Computed values

formula & symmetry & theory & volume [Å³ per atom] \\
\hline
FeBSi & C2/m & PBEsol & 9.9 \\